First-principles data

| Crystal | Symmetry | Theory | Volume per atom [Å³ per atom] |
|---|---|---|---|
| TiGaAl | P4/nmm | r2SCAN meta-GGA | 16.0 |